Computed values

compound & symmetry & system & functional & remark & result \\
\hline
CsCdAsSe3 & P21/c & Cd vacancy & r2SCAN+rVV10 with HSE06 band edges & - & zero-phonon line (ZPL) for hole capture at q = -1 1.66 eV; reorganization energy for hole capture by the q = -1 defect 1.17 eV; average phonon energy ⟨ħω⟩ for hole trapping at a defect of charge -1 7 meV; lower-bound Huang-Rhys factor for capture of a hole by the defect with charge -1 175.9; classical energy barrier for hole capture by multiphonon emission at charge -1 0.05 eV \\
hexagonal WSi2 & P6222 & (10-11) surface, ending in half a plane of Si over Si & r2SCAN & - & displacement of surface silicon atoms away from the middle of the slab -0.09 Å \\
Sr$_{2}$TeF$_{2}$ & I4/mmm & Sr self-interstitial (Sr$_{i}$), Δμ at the growth limit of lowest defect ΔH$_{f}$ & r2SCAN with HSE06 band edges & further charges may be stable & energy of defect formation with the Fermi level at the gap centre 4.22 eV \\
orthorhombic cordierite Al$_{4}$Mg$_{2}$Si$_{5}$O$_{18}$ & - & Li-on-Mg substitution (Li$_{Mg}$) & r2SCAN with HSE06 band edges & further charges may be stable & no-phonon line energy for electron trapping by the defect in charge state 0 4.86 eV; reorganization energy for electron capture by the q = 0 defect 1.47 eV; mean phonon energy E$_{ph}$ for capture of an electron by the 0 charge state 83 meV; S (Huang–Rhys, lower bound) for e⁻ capture at q = 0 17.6; classical ΔE$_{b}$ for nonradiative electron capture at charge 0 1.96 eV; vertical emission energy for radiative electron capture by the 0 state 3.39 eV \\
TlPO4 & Cmcm & neutral P vacancy, P-rich & r2SCAN & - & unrelaxed E$_{form}$ 15.98 eV; net moment change 1 μ_B \\
Gd2TiO5 & Pnma & (001) surface, ending in O over Gd & r2SCAN & - & displacement of surface oxygen atoms away from the middle of the slab -0.10 Å \\
BaAu2Sb2 & P21/m & (001) surface, ending in half a plane of Sb over Au & r2SCAN+rVV10 & - & specific surface energy 0.9 J/m² \\
(010) Al$_{2}$ZnPt$_{2}$NiZr$_{3}$ surface & Amm2 & Zr-terminated, with Pt beneath & r2SCAN & - & workfunction 3.9 eV \\